First-principles data

Q: What does r2SCAN molecular dynamics give for one impact of a neutral 25 eV Ar atom on TMS-capped α-cristobalite SiO<sub>2</sub>(101) with 2.4 nm⁻² OSi(CH3)3 and 2.4 nm⁻² OH (incident along the normal, on a line that passes 1.79 Å from H 0.4 Å above the top and 1.19 Å from H 0.1 Å below the top, slab at 0 K, at the moment of the greatest force on the projectile) (remark: one trajectory, not a mean)?
A: The force acting on the projectile is 25.9 eV/Å, the projectile–nearest Si distance is 1.72 Å and the projectile depth below the topmost host atom (negative if above) is 2.79 Å.